Simulation summary

PBEsol gives H₂MgHgO₂F₂ [Pm] a hole eff. mass (directional harmonic avg.) of 2.112 m_e, an arithmetic mean of the Voigt and Reuss shear moduli of 17.54 GPa, a Young's modulus (Voigt–Reuss–Hill average) of 48.96 GPa, an ω_max(Γ) of the simulation cell of 3318 cm-1, a polycrystalline Poisson's ratio ν (Hill average) of 0.395 and a polycrystalline longitudinal sound velocity of 4.146 km s⁻¹. r²SCAN predicts that In₃As₂P [Cmc2₁] has a hole eff. mass (directional harmonic avg.) of 0.096 m_e, an arithmetic mean of the Voigt and Reuss shear moduli of 30.37 GPa, a Young's modulus (Voigt–Reuss–Hill average) of 78.15 GPa, an excess enthalpy over a mechanical mixture of P63mc InP and P63mc InAs of 1.841 meV atom⁻¹, a polycrystalline Poisson's ratio ν (Hill average) of 0.286 and an empirical Vickers hardness estimate of 4.587 GPa. HSE12 predicts that CdMgSSe [Pm] (remark: doubtful) has a hole eff. mass (directional harmonic avg.) of 0.680 m_e. LAK predicts that RaLi₂GeTe₄ [I4̄2m] has a hole eff. mass (directional harmonic avg.) of 0.609 m_e. PBEsol predicts that Cs2Mg2KTlTe4 [Cm] (remark: doubtful) has a hole eff. mass (directional harmonic avg.) of 0.675 m_e. TASK predicts that SnZrS₄ [C2/m] (remark: doubtful: differences from other cells or methods may come from unequal k-meshes, smearings or other settings) has a hole eff. mass (directional harmonic avg.) of 0.910 m_e. r²SCAN predicts that MoZrO₅ [C2/c] (remark: doubtful) has a hole eff. mass (directional harmonic avg.) of 0.621 m_e. GAM gives Pb₃S₂Se [C2/c] (remark: doubtful) a hole eff. mass (directional harmonic avg.) of 0.160 m_e.